First-principles data

crystal, space group, case, functional, remark, result
ZnO (zinc(II) oxide), -, "Te(O) center, total magnetic moment 0 μB for q = +6 and 1 μB for q = +5", HSE06, the same atoms are lower as another defect; it has rearranged away from the named sites; one charge is never the lowest (negative U); an unsure charge correction, transition level (+6/+5) above E_v 1.16 eV; transition level (+6/+5) below E_c 1.39 eV
"Ti/Ta(110) (single adatom, 1.5% biaxial tensile strain)", -, -, transition-state theory on PBEsol with r2SCAN+rVV10's prefactor, not checked against measurements; functionals disagree on its spin, per-path rate constant for hopping in the lowest-barrier direction at 25 °C 4.3e+06 s⁻¹; per-path rate constant for hopping in the lowest-barrier direction at 100 °C 6.1e+07 s⁻¹; per-path rate constant for hopping in the lowest-barrier direction at 250 °C 1.2e+09 s⁻¹; per-path rate constant for hopping in the lowest-barrier direction at 400 °C 6.4e+09 s⁻¹
MoF6* → MoF5* + F* on Mo(110) already carrying 10.7 × 10¹⁴ O adatoms/cm², -, A = 1.12 nm², harmonic transition-state theory on RPBE//rev-vdW-DF2, "the layer rearranges into a higher form than its reference, and a lower one may exist; an adsorbed state may be short-lived; the layer has a lower arrangement that the search missed", log10 k_fwd (s⁻¹) at 200 °C 8.6; log10 k_fwd (s⁻¹) at 300 °C 9.3; log10 k_fwd (s⁻¹) at 400 °C 9.8
HfZrO4 (HZO), Pc, "nearest-neighbor Sc(Hf)–Y(Zr) pair, ordered alloy, lowest-energy configuration for each charge state", HSE06, not checked against measurements, "hydrostatic strain-induced shift in formation energy for charge state q = 0 at ΔV/V = -1.5% 220 meV; hydrostatic strain-induced shift in formation energy for charge state q = 0 at ΔV/V = +1.5% -215 meV; strain-induced shift in formation energy under -2% in-plane biaxial strain on (001), charge state q = 0 266 meV; strain-induced shift in formation energy under +2% in-plane biaxial strain on (001), charge state q = 0 -274 meV; formation energy change ΔE_form of the defect in charge state 0 (uniaxial stress ∥ [100], -1% strain) -1 meV; formation energy change ΔE_form of the defect in charge state 0 (uniaxial stress ∥ [100], +1% strain) -2 meV"
"HfO2(-111) (monoclinic, hydroxylated, 2.3 terminal OH nm⁻² + 2.3 bridging OH nm⁻²)", -, "surface Hf atom (bonded to 6 O, and to Cl of the adsorbate; 1.8 Å below the adsorbate-free surface's top heavy atom; one of 2 alike) beside intact adsorbed SiMeCl3, 0.76 nm⁻² coverage", HSE06 ΔSCF on r2SCAN+rVV10 geometries, "its lab check passed, but had no case like this; at best metastable, as a reacted form is lower; less sure for a transition metal in a compound", Hf 4f7/2 relative binding energy (substrate line set to zero) 0.07 eV
amorphous phase of Hf2Si2O5N2, -, "reaction Si-N + HCl → Si-Cl + H-N of one molecule with one Si-N bond, single bond of length 1.7 Å chosen for a low saddle-point energy, nearest neighbours 3 O and 1 N for the attacked Si, 2 Si and 2 Hf for the leaving N, angles to the bond at the latter 88°, 121° and 142°", PBE0-D3(BJ) on r2SCAN+rVV10 geometries, not checked against measurements; a learned potential made the glass; the search is unsure in glasses with a metal, initial-state energy (molecule next to the bond) referenced to the free gas and the bare glass 0.24 eV
β-silicon carbide, -, "Mo(Si) center, total magnetic moment 1 μB for q = +1 and 2 μB for q = 0", DD-r2SCAN, such values missed their lab check, "ΔE_rel at q = +1, initial geometry q = 0 0.33 eV; S (q = +1, from the q = 0 geometry) 3.9; effective vibrational quantum ħΩ at charge +1 along the generalized coordinate Q between charge states +1 and 0 78 meV; ΔE_rel at q = 0, initial geometry q = +1 0.33 eV; S (q = 0, from the q = +1 geometry) 3.9; effective vibrational quantum ħΩ at charge 0 along the generalized coordinate Q between charge states +1 and 0 78 meV"
cyclo[CH(SiI2)CHCHCHCH]* -> cyclo[CH(SiI)CHCHCHCH]* + I* on Si-terminated Mo5Si3(110), -, -, r2SCAN+rVV10//rev-vdW-DF2, "the same calculation in rev-vdW-DF2 missed its lab check; only an estimate, as no saddle converged", forward activation barrier from the adsorbed reactant 0.16 eV